Computed values

bare p(2x2) Si(100) slab with buckled Si–Si dimers, band of the Mo-O stretch of O bonded to Mo (one mode per cell) at the reacting site after the step MoO2Cl2 → MoO2Cl* + Cl*, cell area 1.2 nm² by GGA-PBEsol (remark: not checked against measurements; the product may have lower forms) → infrared intensity (per cell, field normal to the surface) 70 km/mol
non-crystalline In2O3, O atom (bonded to 4 In at 2.12 to 2.34 Å), non-defective cell, melt-quench realization 3 by r²SCAN with semicore states (remark: such values missed their lab check; a learned potential made the glass) → quadrupole coupling C_Q of ¹⁷O 2.28 MHz
*Ir(C2H5)F5 + *H → *IrF5 + *C2H6 on Ir(111) by rev-vdW-DF2 (remark: this method puts whole depositions too far uphill) → reaction energy (each species adsorbed separately) -0.16 eV
Mo(111) with adsorbed cyclo-CH2CH2CH2CH2CH by rev-vdW-DF2 → shortest bond from adsorbate C to surface Mo 2.26 Å, shortest bond from adsorbate H to surface Mo 2.03 Å, longest C-C bond length within the adsorbate 1.54 Å, C-H bond length within the adsorbate 1.17 Å
amorphous ZrO2, one Kr atom, at one cell's lowest site, centred 2.26 Å from the nearest atom of the undisturbed glass, closest contact Kr to O 2.53 Å by r²SCAN on r²SCAN+rVV10 geometries (remark: not checked against measurements; a learned potential made the glass; bonds of the glass change) → solution energy (from the free gas, negative if bound) 2.37 eV
cod adsorbed on Rh(111), cod: 1,5-cyclooctadiene by rev-vdW-DF2 (remark: this method missed its lab check) → adsorption energy (negative if bound) -2.06 eV, formation energy (against CH4(g) and H2(g)) 6.13 eV
decomposition of surface-bound RuO4 to surface-bound RuO3 and O on Ru(0001) with 7.9 coadsorbed H atoms per nm², surface cell area 1.02 nm² by RPBE//rev-vdW-DF2 (remark: no saddle, as the path falls straight to the products; the top lies below the separated reactants or products) → energy of the proposed path's top relative to the gas-phase reactant -2.57 eV
α-Rh2As by HSE (remark: not checked against measurements) → Fermi surface area summed over both spins 29.5 Å⁻², mean Fermi velocity 9.97 ×10⁵ m/s, density of states at the Fermi level 0.285 states/(eV atom)
α-cristobalite SiO2(101) with 4.9 single silanols per nm², S atom (in Cl3HMoS; bonded to H and Mo) of the adsorbed product of the step O-MoCl4* + H2S → O-MoCl3(SH)* + HCl (earlier: MoCl5 binds at O-H and loses Cl as HCl), coverage 0.61 per nm² by r²SCAN+rVV10 (remark: the product may have lower forms) → bond length S-H 1.35 Å, bond length S-Mo 2.28 Å, height above the adsorbate-free surface's top heavy atom 2.5 Å
unsupported 8-cation-layer HfO2 (011) slab cleaved from the antipolar Pbca phase, indexing cell: 10.0 × 5.2 × 5.0 Å, adsorbates: none by one-shot HSE06 on r²SCAN+rVV10 orbitals and geometries (remark: not checked against measurements; the k-mesh can miss a band edge) → electron affinity (from the bulk band edge, mean of both faces) 1.70 eV
substitutional fluorine impurity (F_O) in amorphous InGaZnO4 prepared by melt quenching at 3 K/ps, parent site O, CN = 4: Zn (1.97 Å), In (2.10, 2.27, 2.45 Å) by HISS (remark: a learned potential made the glass; not checked against measurements; one site in one model; includes a lasting rearrangement of the glass) → transition level below conduction band (+1/-1) -0.23 eV
ScRh3Si7 [R-3c], crystal structure from r2SCAN by r²SCAN + Boltzmann transport with a constant mean free path (remark: not checked against measurements) → transverse orbital magnetoresistance Δρ/ρ (averaged over three axes, with field times mean free path at 100 T nm) 1.2 %, transverse orbital magnetoresistance Δρ/ρ (averaged over three axes, with field times mean free path at 1000 T nm) 63 %, longitudinal orbital magnetoresistance Δρ/ρ (averaged over three axes, with field times mean free path at 100 T nm) 0.54 %, longitudinal orbital magnetoresistance Δρ/ρ (averaged over three axes, with field times mean free path at 1000 T nm) 17 %
SiMe3Cl adsorbed on W(110), with half a layer of O in threefold hollows (2×1), coverage 0.88 per nm², intact by r²SCAN+rVV10 (remark: at best metastable, as a reacted form is lower in r2SCAN+rVV10) → shortest bond from adsorbate Cl to surface W 2.90 Å, largest change in Si-Cl bond length on adsorption 0.058 Å, largest change in Si-C bond length on adsorption -0.010 Å
atomic H adsorbed on amorphous Si2N2O with 1.7 NH2, 3.4 OH and 3.4 NH per nm², coverage 0.85 per nm² by r²SCAN+rVV10 (remark: one small patch, and a learned potential made the glass; the surface is metastable, as it has a lower form) → net Bader charge on the adsorbate -0.06 e, vacuum level shift on adsorption 0.11 eV, magnitude of the adsorbate's Hirshfeld spin moment 0.75 μB
ligand-transfer intermediate in the gas-phase reaction Ta(CH3)3Cl2 + AlH3 → TaH(CH3)2Cl2 + AlH2(CH3), singlet, with both the reactant and the product bonds by PW6B95-D3(BJ)//ωB97X-D3(BJ) (remark: not checked against measurements) → enthalpy at 298 K relative to the separated reactants -77.5 kJ/mol
gas-phase reaction MgCp2 + H2O → MgCp(OH) + CpH by transition-state theory on ωB97M-V//PBE0-D3(BJ) (remark: not checked against measurements; the saddle lies below the separated products; the barrier from the reactants' complex may be much higher) → log10 of the rate per molecule in s⁻¹ under 100 Pa of the co-reactant (200 °C) 0.5, log10 of the rate per molecule in s⁻¹ under 100 Pa of the co-reactant (300 °C) 1.0, log10 of the rate per molecule in s⁻¹ under 100 Pa of the co-reactant (400 °C) 1.4